formula & case & functional & remark & result \\
\hline
decomposition of surface-bound MoO$_2$I$_2$ to surface-bound MoOI$_2$ and oxygen adatom on Mo(321) & - & RPBE//rev-vdW-DF2 & it probably has a faster way to split; further bonds break past the saddle & forward barrier E$_a$,fwd, referenced to the adsorbed reactant 0.09 eV; saddle-point energy with respect to the gaseous reactant -4.72 eV \\
reaction Ru(dmpd)2* → Ru(CH3C(CH)CHC(CH2)CH3)(dmpd)* + H* on Ru(0001) precovered with 7.5 NH per nm² & 1.59 nm² cell, dmpd: 2,4-dimethylpentadienyl & r²SCAN+rVV10//rev-vdW-DF2 & the same calculation in rev-vdW-DF2 missed its lab check on clean surfaces' barriers; the barrier may be too high, as the path starts above the reactants' lowest state & forward barrier E$_a$,fwd, referenced to the adsorbed reactant 0.38 eV; saddle-point energy with respect to the gaseous reactant -0.15 eV \\
oxygen loss from adsorbed MoO$_2$Cl (MoO$_2$Cl* → MoOCl* + O*) on the Mo/Si-terminated (110) slab of tetragonal MoSi$_2$ & - & RPBE//rev-vdW-DF2 & - & forward barrier E$_a$,fwd, referenced to the adsorbed reactant 0.38 eV \\
reaction Ti(N(CH3)2)2(Cp)* → Ti(N(CH3)2)(Cp)* + N(CH3)2* on Si-terminated C54-TiSi2(111) & - & rev-vdW-DF2 & this method missed its lab check & forward barrier E$_a$,fwd, referenced to the adsorbed reactant 0.32 eV \\
the reaction Al(CH3)2F* → Al(CH3)2* + F* on Al-terminated RuAl(100) & - & r²SCAN+rVV10//rev-vdW-DF2 & the same calculation in rev-vdW-DF2 missed its lab check & forward barrier E$_a$,fwd, referenced to the adsorbed reactant 1.21 eV; saddle-point energy with respect to the gaseous reactant -0.97 eV \\
the reaction Rh(cyclo[CCH2CH2CHCHCH2CH2CH])(EtCp)* → Rh(EtCp)* + cyclo[CCH2CH2CHCHCH2CH2CH]* on Rh(211) & - & r²SCAN+rVV10//rev-vdW-DF2 & the same calculation in rev-vdW-DF2 missed its lab check; the saddle is mainly another motion than the bond's breaking; the slab's lower magnetic state isn't used & forward barrier E$_a$,fwd, referenced to the adsorbed reactant 0.33 eV \\
Pt(CH$_3$)$_3$* dissociation into Pt(CH$_3$)$_2$* and CH$_3$* on Pt(111) & - & rev-vdW-DF2 & this method missed its lab check & forward barrier E$_a$,fwd, referenced to the adsorbed reactant 0.66 eV \\
decomposition of surface-bound HCOO to surface-bound HCO and oxygen adatom on Co(0001) & - & optB88-vdW//rev-vdW-DF2 & the same calculation in rev-vdW-DF2 missed its lab check & forward barrier E$_a$,fwd, referenced to the adsorbed reactant 0.89 eV \\
surface reaction CH$_3$O(ads) → CH$_3$(ads) + O(ads) on ScSi(010) with mixed Sc/Si termination (c < a < b) & - & optB88-vdW//rev-vdW-DF2 & the same calculation in rev-vdW-DF2 missed its lab check & forward barrier E$_a$,fwd, referenced to the adsorbed reactant 1.57 eV \\
elementary step Al(acac)(N(CH$_3$)$_2$)2* → Al(acac)(N(CH$_3$)$_2$)* + N(CH$_3$)$_2$* over RhAl(110) with mixed Al/Rh termination & acac: acetylacetonate & optB88-vdW//rev-vdW-DF2 & the same calculation in rev-vdW-DF2 missed its lab check & forward barrier E$_a$,fwd, referenced to the adsorbed reactant 0.19 eV; saddle-point energy with respect to the gaseous reactant -2.12 eV \\
PO* dissociation to O* and P* on δ-Ni$_2$Si(100) with Ni termination (indexed with b < a < c) & - & rev-vdW-DF2 & this method missed its lab check & forward barrier E$_a$,fwd, referenced to the adsorbed reactant 0.09 eV \\
CH$_2$OH* dissociation to HCHO* and H* on NiSi(010) with mixed Ni/Si termination (indexed with b < a < c) & - & RPBE//rev-vdW-DF2 & - & forward barrier E$_a$,fwd, referenced to the adsorbed reactant 0.41 eV \\